Calculated properties

We ran DFT-PBEsol on In₃AlSb₃As in Cm and found that its Hill shear modulus is 23.42 GPa, its E_Hill is 60.39 GPa, its isotropic Poisson ratio (VRH) is 0.289, its empirically estimated Vickers hardness is 3.536 GPa, its longitudinal wave speed cL in a polycrystal is 3.838 km/s and its vt (polycrystal) is 2.089 km/s.
When strontium hexafluorozirconate in Fm-3m is calculated with PET-MAD-S 1.6 (machine-learned potential), the Hill shear modulus is 16.01 GPa, the E_Hill is 43.57 GPa, the C11 is 137.3 GPa, the C12 is 9.63 GPa, the C44 is 2.92 GPa and the isotropic Poisson ratio (VRH) is 0.361.
When Ga4BAs5 in R3m is calculated with DFT-PBEsol, the Hill shear modulus is 46.44 GPa, the E_Hill is 115.9 GPa, the C11 is 138.4 GPa, the C12 is 47.34 GPa, the C13 is 37.14 GPa and the C33 is 169.8 GPa.
We ran MACE-MPA-0 (machine-learned potential) on TaIr₂Ga in I4/mmm and found that its Hill shear modulus is 100.9 GPa, its E_Hill is 270.3 GPa, its C11 is 396.9 GPa, its C12 is 254.3 GPa, its C13 is 213.2 GPa and its C33 is 373.8 GPa.
When RbCdIrI3BrCl2 in P1 is calculated with PET-MAD-S 1.6 (machine-learned potential), the Hill shear modulus is 5.75 GPa, the E_Hill is 15.29 GPa, the maximum zone-centre phonon frequency ω_max of the modelled cell is 308.5 1/cm, the excess enthalpy over a mechanical mixture of C2 RbCdIrBr₄Cl₂ and C2 RbCdIrI₄Cl₂ is 1.057 meV atom⁻¹, the isotropic Poisson ratio (VRH) is 0.329 and the longitudinal wave speed cL in a polycrystal is 2.182 km/s.
When CoIn₂ in I4/mcm is calculated with DFT-PBEsol, the Hill shear modulus is 46.84 GPa, the E_Hill is 108.5 GPa, the C11 is 135.8 GPa, the C12 is 63.44 GPa, the C13 is 10.86 GPa and the C33 is 75.94 GPa.
We ran MACE-MPA-0 (machine-learned potential) on Cs₂AgBr in R3m and found that its Hill shear modulus is 2.74 GPa, its E_Hill is 7.26 GPa, its C11 is 8.14 GPa, its C12 is 4.47 GPa, its C13 is 6.41 GPa and its C33 is 15.34 GPa.
When Cu₂CoSiSe₂Te₂ in C2 is calculated with PET-OMat-S (machine-learned potential) (remark: not the ground state), the Hill shear modulus is 20.48 GPa, the E_Hill is 54.82 GPa, the isotropic Poisson ratio (VRH) is 0.338, the longitudinal wave speed cL in a polycrystal is 3.906 km/s, the vt (polycrystal) is 1.931 km/s and the Debye temperature from elastic constants is 224.6 K.